First-principles data

According to r²SCAN+rVV10, Ge(100)-(2×1), with one H on each dimer atom, after adsorbing 18.8 O per nm² (1.28 nm² cell) (remark: a rebuilt layer, which a real surface needn't reach; from a provisional projection) has an initial-state average ICOHP of the back bonds to Ge left unbroken, for surface Ge that gains 2 added O neighbours of -5.11 eV and a mean ICOHP of the intact Ge–Ge back bonds after modification, for surface Ge bonded to 2 added O of -5.33 eV.